When Ti$_4$Zn$_3$Ga [Pmmm] is calculated with DFT-PBEsol, the density is 6.37 g/cm3, the energy above the lowest-energy combination of other phases is 0 meV/atom and the electronic DOS g(E$_F$) is 1.02 per eV per atom. We ran DFT-r2SCAN on FeSc$_8$V$_7$O$_{32}$ [P1] and found that its volume per atom is 10.3 Å³ per atom. When Sr2Rh2Si [C2/c] is calculated with DFT-r2SCAN, the net magnetization is 0.00 Bohr magnetons per atom. We ran DFT-HSE06 on Zn4O3S [I-42m] and found that its calculated lowest direct bandgap is 2.37 eV. When Ag$_3$NSeO$_3$ [R3c] is calculated with DFT-r2SCAN, the net magnetization is 0.00 Bohr magnetons per atom. We ran r2SCAN+rVV10 on CsMoO2F3 [Imma] and found that its net magnetization is 0.00 Bohr magnetons per atom. We ran r2SCAN+U on Ca$_5$MnO$_6$ [C2/m] and found that its highest magnetic moment on any atom is 4.35 Bohr magnetons, its μ$_{0M}$ is 0.00 T and its E(lowest non-FM order) − E(FM) is -2 meV per magnetic atom. We ran DFT-r2SCAN on a B$_{\mathrm{i}}$ center in MgSi [P2$_1$/m] (remark: with the framework broken) and found that its E$_{bind}$ (single B interstitial) is -1.20 eV.